{"compound": "pristine Mo(110)", "system": "reaction aniline → C6H6N* + H* (by C-H scission), 1.12 nm² cell", "method": "optB88-vdW//r2SCAN+rVV10", "remark": "not checked against measurements", "reaction energy (from the separated reactants to the adsorbed products) [eV]": -2.91}
{"compound": "bond scission of adsorbed CH2CHCH that gives CH2CHC* and H* on ruthenium (0001)", "method": "optB88-vdW//rev-vdW-DF2", "remark": "not checked against measurements", "reaction energy (each species adsorbed separately) [eV]": -0.33}